rev-vdW-DF2 gives the reaction MoCp2Cl2* → Mo(cyclo[CCHCHCHCH])CpCl2* + H* on Mo(110) precovered with 11.4 H per nm² (1.75 nm² cell) (remark: this method missed its lab check on clean surfaces' barriers; any barrier to entering the layer is left out) an energy of the transition state relative to the gas-phase reactant of -1.31 eV.